First-principles data

Task: estimate the r2SCAN+rVV10 result for Pca2₁ HfO₂ with Ca on 6.25% and W on 6.25% of the cation sites (stress-free, one quasi-random Hf28Ca2W2O64 cell).
Answer: effective coordination number of Ca 6.7, average length of bonds to Ca 2.290 Å, effective coordination number of Hf 6.7, average length of bonds to Hf 2.128 Å, effective coordination number of W 6.3 and average length of bonds to W 1.972 Å